Simulation summary

compound & symmetry & system & method & remark & mean phonon-defect scattering rate from the force-constant change alone (2 THz) [ns⁻¹] & mean phonon-defect scattering rate from the force-constant change alone (3 THz) [ns⁻¹] & mean phonon-defect scattering rate from the force-constant change alone (4 THz) [ns⁻¹] & mean phonon-defect scattering rate from the force-constant change alone (6 THz) [ns⁻¹] & mean phonon-defect scattering rate from the force-constant change alone (8 THz) [ns⁻¹] & mean phonon-defect scattering rate from the force-constant change alone (12 THz) [ns⁻¹] \\
\hline
3C-SiC & F-43m & substitutional scandium impurity at the silicon site, defects of charge -1 at 1 × 10²⁰ cm⁻³, no scattering by free electrons or holes & r2SCAN + T-matrix and Boltzmann transport & this method missed its lab check on dopants that give free carriers; the defect's scattering is probably a little low & 0.19 & 1.0 & 4.2 & 65 & 150 & 37 \\